First-principles data

compound  system  method  remark  change in specific resistance relative to the clean grain boundary [fΩ m²]  specific resistance (resistance × area) [fΩ m²]  mean electron reflectivity [%]  G/A (Landauer) [×10¹⁵ S/m²]
oxygen at the symmetric [$\bar{1}$11] tilt boundary Σ7 (321) of bcc molybdenum  interstitial dopant, areal concentration 5.38×10¹⁸ m⁻²  LAK + Landauer transport  the same calculation in r2SCAN missed its lab check on pure metals' clean boundaries; may not be converged  0.343  1.14  56.7  0.4957
Cl at the (11-21)[1-100] symmetric tilt grain boundary in hcp Ru  substituting for Ru, 2.39 solute atoms per nm²  LAK + Landauer transport  the same calculation in r2SCAN missed its lab check on pure metals' clean boundaries  0.171  0.569  47.2  0.8291
Ag at the grain boundary of a Σ7 (321)[$\bar{1}$11] symmetric tilt bicrystal of fcc Cu  replacing Cu, 4.18 solute atoms per nm²  PBEsol + Landauer transport  the same calculation in r2SCAN missed its lab check on pure metals' clean boundaries; the solute changed the boundary's structure; may not be converged  0.029  0.184  17.4  0.9458
Mn at the Σ7 (321)[-111] symmetric tilt grain boundary in fcc Ir  substituting for Ir, 1.21 solute atoms per nm²  PBEsol + Landauer transport  the same calculation in r2SCAN missed its lab check on pure metals' clean boundaries; what a magnetic solute adds depends strongly on the functional; may not be converged  0.033  0.756  60.4  0.7989
interstitial F at the Σ3 (112)[1$\bar{1}$0] symmetric tilt grain boundary in CsCl-type RuAl  segregant areal density 4.59 nm^-2  PBEsol + Landauer transport  the same calculation in r2SCAN missed its lab check on pure metals' clean boundaries; may not be converged  0.823  1.45  66.4  0.4595
copper at a coherent Σ3 (111)[1$\bar{1}$0] twin boundary in face-centered cubic rhodium  replacing Rh, 5.33 solute atoms per nm²  r2SCAN + Landauer transport  this method missed its lab check on pure metals' clean boundaries; may not be converged  0.253  0.327  42.0  1.284
S substituting for Ti at the (101) twin boundary in C54 TiSi2  1.24 solute atoms per nm², with a the shortest axis and c the longest  r2SCAN + Landauer transport  this method missed its lab check on pure metals' clean boundaries; may not be converged  0.494  1.48  48.7  0.3300
Co substituting for Si at the Σ5 (310)[001] symmetric tilt grain boundary in fluorite CoSi2  segregant areal density 1.12 nm^-2  r2SCAN + Landauer transport  this method missed its lab check on pure metals' clean boundaries; a lower structure may exist; may not be converged  0.020  2.38  65.4  0.2751